Compound; Space group; Theory; Wavelength at the reflectance minimum [nm]; Minimum reflectance of the dip [%]
YSc2ZrN4; R3m; r²SCAN; 630; 4
Ga1 Pd1 Sr1 Zn1; R3m; r²SCAN; 510; 51
thorium monophosphide; Fm-3m; r²SCAN; 630; 15
La2Ru2Si2B; C2/m; r²SCAN; 690; 41
In1 Ru5 Si2 Y2; P4/mbm; r²SCAN; 620; 42
Cu1 Ga1 Mn1; P63/mmc; r²SCAN; 510; 50
Hf1 Ti2 Zn1; P4/mmm; r²SCAN; 440; 49
As3 Ca2 Ga1 Pd4; P-4m2; r²SCAN; 420; 24
Cu2 Sc1 Zr1; P4/mmm; r²SCAN; 440; 34
Sr2Sn3Ge; Imm2; r²SCAN; 690; 39
Al3 Ba5 Ga2 Ge1; P-6m2; r²SCAN; 500; 44
Nb1 P2 Rh1; Pnma; r²SCAN; 600; 43
Co1 Fe2 N1 Pd1; P4/mmm; r²SCAN; 580; 46
Cu1 Ga1 Mg3 Rh1 Y3; P-6; r²SCAN; 650; 58
MgRu4Si3; P4/mmm; r²SCAN; 710; 20
Pr1 Pt1 Sb1; P63mc; r²SCAN; 410; 38